DFT results

r2SCAN meta-GGA run on Ni3Cu3Al2 [R3m], neutral Al vacancy (8-fold site), 32-atom cell, from the pure elements finished: E_form = 2.38 eV